DFT results

According to harmonic transition-state theory on r2SCAN+rVV10//rev-vdW-DF2, the Langmuir–Hinshelwood reaction of Ta(CH₃O)₄N* with H* yielding Ta(CH₃O)₃N* and CH₃OH* on N-terminated epsilon-TaN(10-11) (remark: the same calculation in rev-vdW-DF2 missed its lab check on barriers; the saddle is only one stage's, and another may be higher; a lower path, on which other bonds change too, may exist; a much lower path may exist; DFT didn't follow the whole path) has a log10 of the forward rate constant in s⁻¹ (200 °C, per site at unit coverages) of -8.0, a log10 of the forward rate constant in s⁻¹ (300 °C, per site at unit coverages) of -4.2, a log10 of the forward rate constant in s⁻¹ (400 °C, per site at unit coverages) of -1.5 and a log10 of the backward rate constant in s⁻¹ (300 °C, per site at unit coverages) of 0.7. According to harmonic transition-state theory on rev-vdW-DF2, cyclo[CH(SiH)CHCHCHCH]* + * → cyclo[CH(Si)CHCHCHCH]* + H* on Si/Ti-terminated TiSi₂(131) in the C54 structure, Miller indices referred to axes with a < b < c (remark: this method missed its lab check on barriers) has a log10 of the forward rate constant in s⁻¹ (200 °C) of 10.1, a log10 of the forward rate constant in s⁻¹ (300 °C) of 10.7, a log10 of the forward rate constant in s⁻¹ (400 °C) of 11.1 and a log10 of the backward rate constant in s⁻¹ (300 °C, per site at unit coverages) of 10.2.